Simulation summary

Q: What does DFT-r2SCAN give for a (100)-oriented surface of HfPtNiZn intermetallic [No. 119] (d$_{slab}$ = 7.9 Å)?
A: The calculated band gap is 0.0 eV.

Task: estimate the vdW-DF3-opt1 result for a 2D slab of HfNb$_{2}$Te$_{6}$ (hafnium niobium telluride) [No. 12] (2L).
Answer: calculated band gap 0.0 eV

Task: estimate the DFT-r2SCAN result for the (110) surface of HfZrTi2N4 [P4mm] (11.0 Å film).
Answer: calculated band gap 0.0 eV

Task: estimate the DFT-HSE06 result for a (001)-oriented surface of Y$_{5}$SnS$_{4}$ (yttrium tin sulfide) [No. 87] (d$_{slab}$ = 11.2 Å).
Answer: calculated band gap 0.0 eV

Task: estimate the DFT-PBEsol result for the (100) surface of ZrTaCoSi2 [I-4m2] (3.8 Å film).
Answer: calculated band gap 0.0 eV

Q: What does DFT-HSE06 give for the (010) surface of MgCd2STe2 [Imm2] (19.9 Å film)?
A: The calculated band gap is 2.1 eV.

Q: What does PBEsol+DMFT give for a (100)-oriented surface of Hf$_{4}$Fe intermetallic [No. 87] (d$_{slab}$ = 11.5 Å)?
A: The calculated band gap is 0.0 eV.

Task: estimate the DFT-HSE06 result for the (010) surface of InGa4AsSb4 [Cm] (4.3 Å film).
Answer: calculated band gap 1.6 eV